| formula | space group | system | theory | remark | result |
|---|---|---|---|---|---|
| bare (111)-oriented rhodium surface | - | surface Rh atom (bonded to 9 Rh, and to Se of the adsorbate; 0.1 Å above the adsorbate-free surface's top heavy atom) beside intact adsorbed H2Se, coverage 1.01 per nm² | r²SCAN on r²SCAN+rVV10 geometries | at best metastable, as a reacted form is lower | Bader charge on Rh in the ground state -0.06 e; Bader charge on Rh in the core-hole state, including the charge of the hole -0.15 e |
| reaction CHF=CF(g) → C2F2(g) + H(g) | - | parent molecule: 1,2-difluorovinyl radical | B2GP-PLYP-D3(BJ)//ωB97X-D3(BJ) | not checked against measurements | 0 K bond dissociation energy 2.63 eV |
| HfZrO4 (HZO) | Cmmm, No. 65 | W interstitial | G0W0@r²SCAN + r²SCAN relaxation energies | a lower state may be missing; spin-orbit coupling matters here, and is left out; less sure for a partly filled d or f shell; an unsure finite-size correction; a charge may not be stable; the host's gap may be too narrow; not converged with the cell's size; not checked against measurements | charge-state transition level (6+/5+) referenced to the VBM 2.35 eV |
| gaseous Zn2(C10H24N3O)2(Et)2 in the saturated vapor over solid Zn2(C10H24N3O)2(Et)2 (C10H24N3O has SMILES CN(C)CC([O-])(CN(C)C)CN(C)C) | - | molecular crystal, space group P-1, 1 formula unit per primitive cell | r²SCAN-D4//rev-vdW-DF2 | the same calculation in rev-vdW-DF2 missed its lab check on differences between like compounds; melting and decomposition are ignored; this method overstates metal-organics' vapor pressures, on average over tenfold | gas-phase mole fraction at the 1 Torr saturation temperature 0.080 |
| amorphous Ta2O5 with 4.7 OH per 100 Å² of surface | - | reaction [C4H9S]* + MoO2Cl2 → Cl* + [C4H9S]MoO2Cl at a full inhibitor layer of butanethiol (bound by BuSH + OH* → C4H9S* + H2O; 3.1 per nm²), 1.27 nm² cell, gas at 10 Pa | transition-state theory on ωB97M-V//r²SCAN+rVV10 | not checked against measurements; an unconfirmed saddle; one patch of a glass that a learned potential made; the slab has a lower form; with estimated vibrations | log10(r_net / s⁻¹) per site at 250 °C, competing reactions neglected 2.1; log10(r_net / s⁻¹) per site at 400 °C, competing reactions neglected 1.3; log10(r_net / s⁻¹) per site at 550 °C, competing reactions neglected 0.7 |
| Y3Ni4B4C3 | I4/mmm, No. 139 | r2SCAN structure | HSE06 hybrid DFT | - | average Fermi velocity 5.04 ×10⁵ m/s |
| a-InGaZnO (In:Ga:Zn = 2:1:2) | - | O atom (bonded to 2 Ga and 1 Zn; 3.03 Å from the defect) at an O vacancy (charge +2; the missing O was bonded to 1 Ga and 3 Zn; nearest metals Ga at 1.8 Å, Zn at 2.0 Å, Zn at 2.2 Å, Zn at 2.7 Å and In at 3.6 Å) | HSE06 on r²SCAN geometries | such values missed their lab check; a learned potential made the glass | electric quadrupole coupling constant C_Q of the O-17 nucleus -5.01 MHz |
| a single H adatom on Cu(110) | - | - | transition-state theory on r²SCAN+rVV10 | this method missed its lab check on barriers; only a scale, as the barrier is under 3 kT | adatom hop rate per path along the easy diffusion direction at 400 °C 1.7e+12 s⁻¹ |
| β-silicon carbide | - | H interstitial adjacent to an O-on-C substitution, in its lowest form at each charge | r2SCAN meta-GGA | not checked against measurements | relaxation volume in charge state +1 with the Fermi level at the valence band maximum 4.0 Å^3; relaxation volume in charge state +1 with the Fermi level at the conduction band minimum 3.5 Å^3; minimum dE_f/dε over defect orientations for biaxial tensile strain in the (001) plane, q = +1, E_F at the VBM -142 meV/%; maximum dE_f/dε over defect orientations for biaxial tensile strain in the (001) plane, q = +1, E_F at the VBM 56 meV/%; rate of change of the formation energy with uniaxial-stress tensile strain along [110], q = +1, Fermi energy at the valence band edge, lowest value over orientations -75 meV/%; maximum strain derivative of the defect formation energy over orientations, uniaxial tension along [110], charge state +1, Fermi level at the VBM 31 meV/% |
| surface reaction AlH3Br* + ScBr2* ⟶ AlH2Br* + ScHBr2* on the Al/Sc-terminated Al3Sc(111) slab | - | - | RPBE//rev-vdW-DF2 | this method puts whole depositions too far uphill | reaction energy at infinite separation of the adsorbed species -0.26 eV |
| interstitial O2 molecule in 2:1:3 amorphous In-Ga-Zn oxide (ratio In:Ga:Zn) | - | mean over sites beside voids, Fermi level at the conduction band minimum, against O2 gas | r2SCAN meta-GGA | a learned potential made the glass; not checked against measurements, and a related check on crystals missed; without dispersion | defect formation energy E^f[X^q] for q = 0 1.10 eV; defect formation energy E^f[X^q] for q = -1 0.66 eV; defect formation energy E^f[X^q] for q = -2 0.22 eV |
| 4-layer WSe2 vdW stack with AbA/BcB/CaC/AcA interlayer registry | - | sites lettered from the bottom, anions in capitals | HSE06 on r²SCAN+rVV10 geometries | not checked against measurements | share of the CBM partial charge density in layer 1 from the bottom 22 %; share of the CBM partial charge density in layer 2 from the bottom 37 %; share of the CBM partial charge density in layer 3 from the bottom 29 %; share of the CBM partial charge density in layer 4 from the bottom 12 % |
| the gas-phase dissociation IrF(CO)3 → Ir(CO)3 + F | - | - | PBE0-D3(BJ)//ωB97X-D3(BJ) | not checked against measurements | 0 K bond dissociation energy 4.53 eV |
| heavily nitrogen-doped 4H-SiC (P6_3mc) with 0.781% carbon-site substitution (3.8×10²⁰ cm⁻³) | - | periodic array of neutral dopants, site beside 4 Si (hexagonal), at the undoped r2SCAN lattice, site symmetry 3m, no spin-orbit coupling | LAK on r²SCAN geometries | the same calculation in HSE06 missed its lab check; another form is close in energy, and other methods may prefer it | Fermi energy measured from the top of the valence band 3.175 eV; m*_opt (electrons) 0.445 m_0; unscreened plasma energy ħω_p 1.08 eV |
| B19 WIr | - | - | DFT (PBEsol) | not checked against measurements | λ_ep 0.427; transport e-ph coupling strength in the a direction, λ_tr,a 0.432; λ_tr along the b axis 0.456; transport electron-phonon coupling strength λ_tr for current along c 0.367; logarithmic mean phonon energy, ω_log 17.6 meV |
| amorphous Ga2O3 | - | O atom (bonded to 3 Ga; 2.82 Å from the defect) (the lower in coupling of 2 such) at an O vacancy (charge 0; the missing O was bonded to 3 Ga; nearest metals Ga at 1.4 Å, Ga at 1.6 Å, Ga at 2.1 Å, Ga at 3.0 Å and Ga at 3.4 Å) | LAK on r²SCAN geometries | such values missed their lab check; a learned potential made the glass | electric quadrupole coupling constant C_Q of the O-17 nucleus 5.39 MHz |